Computed values

Compound; Symmetry; Case; Theory; Remark; Result
In5Al2PAs6; Imm2; neutral As interstitial, 28-atom cell, from the pure elements; r2SCAN; -; defect formation enthalpy ΔH_f 3.06 eV
scandium selenide ScSe2; P-1; two-dimensional structure, 2 layers thick; HSE06+D3; -; calculated energy band gap 2.35 eV
Hg2SnGeAs2P2; C2; -; r2SCAN; -; ΔH_f 0.00 eV atom⁻¹
molybdenum mononitride; P63/mmc; N-site Cl (Cl_N), 25% Cl-doped; r2SCAN; doubtful; "lattice constant c 13.21 Å; ΔV/V (per-atom volumes) 18.36 %"